Task: estimate the AMSET (on r2SCAN's bands) result for Bi4MgO9 in No. 13.
Answer: mobility of electrons in the photodiode 16.2 cm²/(V s) and mobility of holes in the photodiode 3.7 cm²/(V s)

Task: estimate the DFT-r2SCAN result for Ga2GeS in I-42d.
Answer: lattice thermal conductivity in its best direction at 300 K by the Boltzmann equation in r2SCAN 9.36 W/(m K) and rise in the lattice thermal conductivity in r2SCAN at 300 K with one isotope of each element 1.76 %

Q: What does DFT-r2SCAN give for Fe5GaAl2 in No. 123?
A: The density is 6.65 g/cm³, the energy above competing phases is 90 meV/atom, the cohesive energy is 4.28 eV/atom and the states at Fermi level is 0.55 per eV per atom.

Q: What does DFT-r2SCAN give for SrCu3Si2 in No. 12?
A: The volume is 16.7 Å³ per atom.

Q: What does Eliashberg theory (on r2SCAN's linear response, with PBEsol's spin-orbit correction) give for SnSbTe3 in R3m?
A: The coherence length without defects in r2SCAN, with any correction for spin-orbit coupling is 123 nm, the product of λ and the phonons' mean square energy in r2SCAN, with any correction for spin-orbit coupling is 54 meV² and the logarithmic mean energy of the phonons that couple in r2SCAN, with any correction for spin-orbit coupling is 6.4 meV.

Q: What does DFT-r2SCAN give for the (221) surface of Hf2CuGe2 in P4/mbm?
A: The work function is 4.26 eV.

Task: estimate the DFT-r2SCAN result for V3C in No. 20.
Answer: spin polarisation of the current, negative for the minority spin 0.00 %, lowest plasma frequency of any direction 2.40 eV, highest plasma frequency of any direction 3.29 eV, resistivity times mean free path 19.3 10⁻¹⁶ Ω m², resistivity times mean free path, along the best axis 13.9 10⁻¹⁶ Ω m² and resistivity times mean free path, along the worst axis 24.8 10⁻¹⁶ Ω m²

Task: estimate the DFT-r2SCAN result for Heusler Co2TiGa.
Answer: density 7.94 g/cm³, energy above competing phases -77 meV/atom, cohesive energy 4.75 eV/atom and states at Fermi level 0.26 per eV per atom